Computed values

Task: estimate the r²SCAN+rVV10 result for a short-circuited TaC(111)/Al0.75Sc0.25N(0001)/TaC(111) capacitor with a wurtzite film and C-terminated electrodes (8 cation layers thick, ordered alloy with zigzag minority-cation chains, rocksalt TaC strained to match the film, abrupt interfaces, single domain, layers numbered from the interface the polarization points away from) (remark: not checked against measurements).
Answer: mean cation Bader charge in cation plane 1 2.23 e, mean cation Bader charge in cation plane 2 2.25 e, mean cation Bader charge in cation plane 3 2.26 e, mean cation Bader charge in cation plane 4 2.26 e, mean cation Bader charge in cation plane 5 2.26 e and mean cation Bader charge in cation plane 6 2.26 e

Q: What does r²SCAN ΔSCF on r²SCAN+rVV10 geometries give for a surface Al atom (bonded to 6 Ni and 4 Al, and to Co of the adsorbate; level with the adsorbate-free surface's top heavy atom) beside intact adsorbed Co(CO)3(NO) on clean NiAl(110) (areal coverage of 1.08 per square nanometer) (remark: its lab check passed, but had no case like this; its calibration, in a metal, may not carry over)?
A: The core-level Al 2p3/2 binding energy (from the Fermi level, calibrated to one measured line) is 72.38 eV.

Q: What does RPBE//rev-vdW-DF2 give for the reaction MoOCl2* → MoOCl* + Cl* on Si-terminated Mo5Si3(110) (remark: the barrier may be too low, as DFT didn't follow the whole path; the saddle is mainly another motion than the bond's breaking)?
A: The activation barrier from the adsorbed reactant is 0.48 eV.

Q: What does r²SCAN+rVV10//rev-vdW-DF2 give for the reaction Ti(N(CH3)2)3Cp(g) + 2 [AlCl3]2(g) + 13/2 H2(g) → Al3Ti(s) + AlHCl2(g) + 3 CH3NCH2(g) + 5/2 C2H4(g) + 10 HCl(g) (remark: this method missed its lab check, putting depositions too far uphill)?
A: The electronic reaction energy is 18.27 eV, the reaction free energy with each gas at 1 bar (200 °C) is 12.47 eV, the reaction free energy with each gas at 1 bar (300 °C) is 11.32 eV and the reaction free energy with each gas at 1 bar (400 °C) is 10.18 eV.

Q: What does r²SCAN on HSE06 geometries give for a Fe atom occupying a Hf lattice site in monoclinic HfO2 (P2_1/c, No. 14) (charge +2, spin 3, about C1 symmetry, nucleus: O with 1 Fe at 1.80 Å and 2 Hf at 2.16 to 2.18 Å, 1.8 Å from the atom with the most spin) (remark: a lower, rearranged state exists; in a test radical the isotropic part was over 25% off the all-electron value)?
A: The isotropic ¹⁷O hyperfine coupling a is -6.78 MHz and the axial ¹⁷O hyperfine coupling b (A∥ = a + 2b) is -3.70 MHz.

Task: estimate the r²SCAN result for GaN (wurtzite), La content 16.7% of cation sites ((0001) film, 0% epitaxial strain, one Ga40La8N48 SQS supercell, single-domain state) (remark: not checked against measurements).
Answer: elastic constant C11 260 GPa, elastic constant C12 123 GPa, elastic constant C13 100 GPa, elastic constant C33 285 GPa and elastic constant C44 67 GPa

Q: What does r²SCAN give for a substitutional Rh atom in c-Si (spin magnetic moments of 0 and 1 μB in charge states +1 and 0, respectively) (remark: such energies were too low in their lab check)?
A: The vertical emission energy if radiative (electron capture at charge +1) is 0.27 eV, the vertical photoionization energy (electron release from charge 0) is 0.49 eV, the vertical emission energy if radiative (hole capture at charge 0) is 0.28 eV and the vertical photoionization energy (hole release from charge +1) is 0.50 eV.

Task: estimate the PBE0-D3(BJ)/SMD//B3LYP-D4 with no outer waters result for the aqueous conversion of [Pb(C6H4O2)(H2O)2] (distorted seesaw, singlet, ligand bound by 2 phenolic O) to [Pb(C6H4O2)] (bent, singlet, ligand bound by 2 phenolic O) (balanced by liquid water; ligand, in any protonation state: catecholate) (remark: not checked against measurements).
Answer: standard Gibbs energy change at 25 °C -3.4 kJ/mol

Q: What does rev-vdW-DF2 give for CF adsorbed on Ru(0001) (remark: this method missed its lab check)?
A: The formation energy (against CH4(g), HF(g) and H2(g)) is 1.04 eV.

Task: estimate the ωB97M-V/SMD//B3LYP-D4 result for the aqueous cleavage of the Si-Cl bond of Si(OSiH3)(OH)2-Cl (a cluster model of SiO2 with leftover Cl) by water (helped by HF) (3 further explicit waters, etchant at 1 mol/L, an alternative to the lowest path found, direct path with no adduct) (remark: this method missed its lab check).
Answer: Gibbs energy barrier at 25 °C (largest rise from the reactants or any minimum reached first) 50.0 kJ/mol

Task: estimate the ωB97M-V//ωB97X-D3(BJ) result for gaseous TeO2Br2 (name: dibromodioxotellurium).
Answer: Br 4p share of the extra electron's orbital in the relaxed anion 46 %, O 2p share of the extra electron's orbital in the relaxed anion 24 %, Te 5s share of the extra electron's orbital in the relaxed anion 17 %, Te 5p share of the extra electron's orbital in the relaxed anion 10 % and root-mean-square radius of the extra electron's orbital in the relaxed anion 2.4 Å

Task: estimate the rev-vdW-DF2//r²SCAN+rVV10 result for the reaction O-H* + Mo(PhEt)2 → O-Mo(PhEt)(PhEt·H)* (Mo(PhEt)2 = bis(ethylbenzene)molybdenum) on methyl-functionalized amorphous SiO2 (model of SiOCH) with 2.8 Si-CH3/nm² and 1.4 OH/nm² (lateral cell area: 1.45 nm²) (remark: r2SCAN+rVV10 missed its lab check on barriers; a lower path may exist; one patch of a glass that a learned potential made; the saddle may be that of another motion; the slab may have a lower form).
Answer: activation barrier (from the adsorbed state) 1.40 eV and transition-state energy (relative to the separated reactants) 0.60 eV

Q: What does r²SCAN give for a Tc atom occupying a Ga lattice site in ZnGaInO4 (P2/m, No. 10) (ordered cations, spin moment of 3 μB in the +1 charge state and 4 μB in the 0 charge state) (remark: one charge would lose its carrier to a band; from an extrapolated curve; such values missed their lab check)?
A: The relaxation energy (charge 0, from the geometry of charge +1) is 1.03 eV and the Huang Rhys factor (charge 0, from the geometry of charge +1) is 31.

Task: estimate the DD-RSH-CAM result for a Ga atom occupying a C lattice site in 3C-SiC (F-43m, No. 216) (remark: a charge may not be stable; this method missed its lab check).
Answer: transition level above valence band (+3/+2) 0.20 eV and transition level below conduction band (+3/+2) 2.24 eV

Q: What does r²SCAN give for a free-standing 0.56 nm diameter [111] nanowire of RuSi (Pm-3m, No. 221) (10 atoms per unit cell, composition Ru5Si5) (remark: magnetic here, unlike the bulk, perhaps spuriously)?
A: The largest atomic magnetic moment is 0.33 μB, the lowest atomic magnetic moment (negative if opposed to the largest) is -0.02 μB and the net sum of the atomic magnetic moments (per 10-atom cell) is 1.14 μB.

Task: estimate the r²SCAN result for a vanadium atom occupying an Al lattice site in alpha-Al2O3 (R-3c, No. 167) (-1 charge state with 3 unpaired e⁻).
Answer: distance from V to O (the 3 nearest O) 2.03 Å, stretching force constant between V and O (the 3 nearest O) 9.6 eV/Å², distance from V to O (the 4th to 6th nearest O) 2.09 Å and stretching force constant between V and O (the 4th to 6th nearest O) 6.4 eV/Å²